Computed values

Compound	Space group	Case	Functional	Remark	Result
Ba6Pt2Au	P-31m	(10-10) surface, 6.8 Å film	DFT (PBEsol)	-	electronic DOS in a window of about ±0.2 eV centered on the Fermi energy 0.722 states/eV per atom
Al₃B₂P₄As	Cm, No. 8	-	HSE06 hybrid DFT	-	theoretical energy gap 1.23 eV
CdHgS₂	Pna2₁, No. 33	Au at the Hg position, substitution level 1/8	HSE06 hybrid DFT	doubtful: the run may have ended in a false, metastable or unconverged electronic or spin state	theoretical widest gap in the density of states around EF 0.844 eV
Fe₅Ga	C2/m, No. 12	-	PBEsol+DMFT	-	max. long-lived d moment (PM state) 1.972 μ_B; maximum instantaneous local moment of a d shell 2.429 μ_B